Formula  Space group  Method  min. optical phonon freq. at Γ (imag. as negative) [1/cm]
AgCu  Cmmm  PET-MAD-S 1.6 (machine-learned potential)  74.72
Sc6FeSe2 (scandium iron selenide)  #189  DFT (PBEsol)  75.58
Mg-Pt-Al compound MgPt2Al  #123  PET-OMat-S (machine-learned potential)  70.78
Ca2TeCl2  #164  vdW-DF3-opt2  110.4
CaLa2HfO6 (calcium lanthanum hafnium oxide)  #14  DFT (PBEsol)  65.81
Mg-Co-Ga compound MgCoGa2  #14  DFT (PBEsol)  69.79
Zr6In2N (zirconium indium nitride)  #225  DFT (PBEsol)  76.65
Ta-Nb-Co compound TaNb2Co9  #166  MACE-MPA-0 (machine-learned potential)  83.56